Simulation summary

Within DFT (r2SCAN), a regular Si-Si bond with added NH near the interface of SiO2 on Si(001) (0.2 Å into the amorphous SiO2 from interface 2) (remark: one site in one model; this method missed its lab check) is found to have a N–H separation at charge state 0 of 1.013 Å, an ω_e of the N-H stretch, charge state 0 of 3509 cm-1, a N-H stretch wavenumber with anharmonic correction, charge 0 of 3354 cm-1, a harmonic N-D stretch wavenumber at charge state 0 of 2564 cm-1 and a N-D local vibrational mode (LVM) frequency with anharmonic correction, charge state 0 of 2481 cm-1.